## rhombohedral SnCu2Br6 (R-3, No. 148)
LDA results
polycrystalline shear modulus in the Voigt-Reuss-Hill approximation: 10.15 GPa
VRH-averaged elastic modulus E: 26.46 GPa
elastic tensor component C11: 52.70 GPa
elastic tensor component C12: 22.75 GPa
elastic tensor component C13: 9.53 GPa